[r²SCAN] Co2Ni in Cmcm: volumetric mass density = 9.22 g cm⁻³, energy above the convex hull of competing phases = -1 meV atom⁻¹, cohesion energy = 4.72 eV atom⁻¹, total DOS at the Fermi energy = 0.49 per eV per atom
[r²SCAN+rVV10] monoclinic BeAs2O6 in #5: bulk elastic modulus = 53 GPa